Simulation summary

Formula	Symmetry	Functional	Mass density [g/cm³]	Energy relative to the most stable decomposition products [meV atom⁻¹]	Energy of cohesion [eV atom⁻¹]	Electronic DOS g(E_F) [per eV per atom]	observed
orthorhombic FeTiSi	Pnma, No. 62	DFT (r2SCAN)	5.44	-33	5.32	0.25	FeTiSi (ordered Fe2P-type superstructure, orthorhombic, Ima2): density 5.51 g/cm³ (X-ray density)